DFT results

crystal & symmetry & system & functional & result \\
\hline
SrNiH3 & Pm-3m & - & r2SCAN meta-GGA & r.m.s. velocity on the Fermi surface 7.04 10⁵ m/s; unscreened plasma frequency along a 4.92 eV; b-axis plasma energy ħω_p 4.92 eV; unscreened plasma frequency along c 4.92 eV \\
BePt$_3$S$_4$ & #131 & - & r2SCAN meta-GGA & magnetization M 0.00 μ_B/atom \\
MgF2 & Pbcn & - & HSE06 hybrid DFT & magnetization M 0.00 μ_B/atom \\
Li$_6$Pd$_5$As & #10 & (20$\bar{1}$) surface plane & r2SCAN meta-GGA & WF 4.08 eV \\